DFT results

[r²SCAN+rVV10] CdAl2SiSb4 (space group I-42m): static dielectric constant for point-charge screening = 13.3
[r²SCAN] NaYMg2S4 (space group #13): static dielectric constant for point-charge screening = 17.9
[r²SCAN+rVV10] SrLa2Cu2ZnTe3Se3 (space group #8): static dielectric constant for point-charge screening = 13.4
[r²SCAN+rVV10] yttrium(III) selenide (Y2Se3) (space group #70): static dielectric constant for point-charge screening = 14.8
[r²SCAN+rVV10] Ca2MgTe3 (space group C2/m): static dielectric constant for point-charge screening = 14.4
[r²SCAN] ZnAlSbTe (space group #31): static dielectric constant for point-charge screening = 11.2
[r²SCAN] Si2C (space group P42/ncm): static dielectric constant for point-charge screening = 10.8
[r²SCAN+rVV10] Ca2MgCdS4 (space group #10): static dielectric constant for point-charge screening = 14.1
[r²SCAN+rVV10] RaZrS3 (space group Pnma): static dielectric constant for point-charge screening = 77.2
[r²SCAN+rVV10] Li2BeZnGa2As4 (space group #115): static dielectric constant for point-charge screening = 13.8
[r²SCAN+rVV10] sodium bismuth sulfide (NaBiS2) (space group #227): static dielectric constant for point-charge screening = 49.0
[r²SCAN+rVV10] lead sesquioxide (Pb2O3) (space group #161): static dielectric constant for point-charge screening = 38.6
[r²SCAN+rVV10] LiCaYMgS4 (space group P2/m): static dielectric constant for point-charge screening = 14.7
[r²SCAN] ordered Ge0.5Si0.5 (space group #164): static dielectric constant for point-charge screening = 13.4
[r²SCAN+rVV10] ordered GaSe0.5S0.5 (space group #164): static dielectric constant for point-charge screening = 8.3
[r²SCAN+rVV10] Al4GeSb2Te (space group #121): static dielectric constant for point-charge screening = 11.9